Computed values

Crystal & Case & Functional & Remark & Result \\
\hline
BPSG with an atomic ratio B:P:Si = 3:2:14 (modeled as Si28B6P4O75) & reaction Si-O + H2S → Si-SH + H-O of one molecule with one Si-O bond, at the top of the barrier, for one 1.62 Å bond picked for a low TS, first shell of attacked Si: 4 O, of leaving O: 2 Si, angle at that O: 144° & r2SCAN+rVV10 & the glass is a bond-switching model & Bader effective charge of the Si being attacked 3.15 e; atoms-in-molecules (AIM) net charge of the leaving oxygen -1.53 e; AIM charge on the sulfur atom from the reactant molecule -0.45 e; Bader charge on the transferred H atom 0.43 e \\
ZrSiO4 with an amorphous structure & reaction Si-O + NH3 → Si-NH2 + H-O of one molecule with one Si-O bond, at one 1.68 Å bond picked for a low product, with the attacked Si bonded to 4 O, and the leaving O to 1 Si and 2 Zr at angles of 101° and 129° to the bond, before the molecule comes & r2SCAN+rVV10 & a learned potential made the glass & Bader effective charge of the Si being attacked 3.23 e; atoms-in-molecules (AIM) net charge of the leaving oxygen -1.49 e \\
a-SiC:H with 42 at.% H (modeled as Si40C44H60) & reaction Si-Si + CH3OH → Si-OCH3 + H-Si of one molecule with one Si-Si bond, at one 2.38 Å bond picked as typical, with the attacked Si bonded to 3 C and 1 Si, and the leaving Si to 3 C and 1 Si at angles of 97°, 109° and 115° to the bond, before the molecule comes & r2SCAN+rVV10 & the glass is a bond-switching model & Bader effective charge of the Si being attacked 2.13 e; atoms-in-molecules (AIM) net charge of the leaving silicon 2.03 e \\
hydrogenated amorphous silicon carbonitride (SiCN:H) with 21% H (modelled as Si46N32C26H28) & reaction Si-H + HBr → Si-Br + H2 of one molecule with one Si-H bond, at one 1.49 Å bond picked for a low transition state, with the attacked Si bonded to 1 H and 3 C, and the leaving H to 1 Si, in the product & r2SCAN+rVV10 & the glass is a bond-switching model & Bader effective charge of the Si being attacked 2.67 e; AIM charge on the bromine atom from the reactant molecule -0.70 e \\
amorphous SiO2 with one OH group to six Si (modelled as Si36O75H6) & reaction Si-OH + H2S → Si-SH + H2O of one molecule with one Si-OH bond, at one 1.62 Å bond picked for a low product, with the attacked Si bonded to 4 O, and the leaving O to 1 H and 1 Si at an angle of 118° to the bond, with the molecule beside it, before it reacts & r2SCAN+rVV10 & the glass is a bond-switching model & Bader effective charge of the Si being attacked 3.25 e; atoms-in-molecules (AIM) net charge of the leaving oxygen -1.49 e; AIM charge on the sulfur atom from the reactant molecule 0.03 e; Bader charge on the transferred H atom 0.00 e \\
SiOₓ (amorphous, x = 1.5, cell formula Si44O66) & reaction Si-O + NH3 → Si-NH2 + H-O of one molecule with one Si-O bond, at the transition state, at one 1.63 Å Si–O bond picked for a low product, with the attacked Si bonded to 4 O, and the leaving O to 2 Si at 153° to the bond & r2SCAN+rVV10 & the glass is a bond-switching model & Bader effective charge of the Si being attacked 3.24 e; atoms-in-molecules (AIM) net charge of the leaving oxygen -1.53 e; AIM charge on the nitrogen atom from the reactant molecule -1.50 e; Bader charge on the transferred H atom 0.55 e \\
amorphous La2Si2O7 & reaction Si-O + HBr → Si-Br + H-O of one molecule with one Si-O bond, at one 1.66 Å bond picked as typical, with the attacked Si bonded to 4 O, and the leaving O to 2 Si at an angle of 118° to the bond, at the transition state & r2SCAN+rVV10 & a learned potential made the glass; other bonds change too; the highest of 3 saddles; a higher saddle may lie on the way & Bader effective charge of the Si being attacked 3.22 e; atoms-in-molecules (AIM) net charge of the leaving oxygen -1.61 e; AIM charge on the bromine atom from the reactant molecule -0.27 e; Bader charge on the transferred H atom 0.28 e \\
TiSi2O6 with an amorphous structure & reaction Si-O + H2O → Si-OH + H-O of one molecule with one Si-O bond, at one 1.61 Å bond picked for a low transition state, with the attacked Si bonded to 4 O, and the leaving O to 1 Si and 2 Ti at angles of 111° and 138° to the bond, at the transition state & r2SCAN+rVV10 & a learned potential made the glass; other bonds change too; the attacked bond doesn't fully break & Bader effective charge of the Si being attacked 3.23 e; atoms-in-molecules (AIM) net charge of the leaving oxygen -1.43 e; AIM charge on the oxygen atom from the reactant molecule -1.31 e; Bader charge on the transferred H atom 0.65 e \\
HfSiO4 with an amorphous structure & reaction Si-O + CH3OH → Si-OCH3 + H-O of one molecule with one Si-O bond, in the product structure for one 1.6 Å bond of the attacked SiO4 unit, selected for low transition-state energy, the leaving O bridging 2 Si at an angle of 130° & r2SCAN+rVV10 & a learned potential made the glass; the molecule splits at another bond first; the attacked bond doesn't fully break & Bader effective charge of the Si being attacked 3.26 e; atoms-in-molecules (AIM) net charge of the leaving oxygen -1.53 e; AIM charge on the oxygen atom from the reactant molecule -1.40 e; Bader charge on the transferred H atom 0.67 e \\
amorphous SiO2 of ordinary density, built by bond switching & reaction Si-O + H2 → Si-H + H-O of one molecule with one Si-O bond, at one 1.62 Å bond picked as typical, with the attacked Si bonded to 4 O, and the leaving O to 2 Si at an angle of 127° to the bond, with the molecule beside it, before it reacts & r2SCAN+rVV10 & the glass is a bond-switching model & Bader effective charge of the Si being attacked 3.26 e; atoms-in-molecules (AIM) net charge of the leaving oxygen -1.64 e; partial charge (Bader) on the attacking H of the molecule 0.00 e; Bader charge on the transferred H atom 0.00 e \\
hydrogenated amorphous silicon, with 10% H (modelled as H12Si108) & reaction Si-Si + HCl → Si-Cl + H-Si of one molecule with one Si-Si bond, at one 2.29 Å bond picked for a low transition state, with the attacked Si bonded to 4 Si, and the leaving Si to 4 Si at angles of 62°, 111° and 138° to the bond, at the transition state & r2SCAN+rVV10 & a learned potential made the glass; the attacked bond doesn't fully break & Bader effective charge of the Si being attacked 0.12 e; atoms-in-molecules (AIM) net charge of the leaving silicon -0.24 e; AIM charge on the chlorine atom from the reactant molecule -0.54 e; Bader charge on the transferred H atom -0.01 e \\
Si32C16O48H32 supercell representing OSG (SiCOH) with one CH2 bridge per three oxygen bridges & reaction Si-C + HBr → Si-Br + H-C of one molecule with one Si-C bond, one Si–C site (1.87 Å) chosen for a low transition state, Si attacked and bonded to 2 O and 2 C, C leaving and bonded to 2 H and 2 Si at 108°, 108° and 120° to the bond, in the bare network before the molecule arrives & r2SCAN+rVV10 & the glass is a bond-switching model & Bader effective charge of the Si being attacked 3.03 e; atoms-in-molecules (AIM) net charge of the leaving carbon -1.44 e \\
amorphous organosilicate dielectric (SiCOH) averaging 0.33 methyl groups per silicon atom (simulated as Si30C10O55H30) & reaction Si-CH3 + HBr → Si-Br + CH4 of one molecule with one Si-CH3 bond, before the molecule arrives at one representative 1.83 Å Si–C bond, attacked Si coordinated by 3 O and 1 C, leaving C by 3 H and 1 Si at 110°, 111° and 111° to that bond & r2SCAN+rVV10 & the glass is a bond-switching model & Bader effective charge of the Si being attacked 3.15 e; atoms-in-molecules (AIM) net charge of the leaving carbon -0.80 e \\